r2SCAN meta-GGA predicts that oxygen-site carbon in zircon-type HfSiO4 (remark: this charge state isn't settled) has a Bader charge of the C atom in charge state +1 of -0.88 e.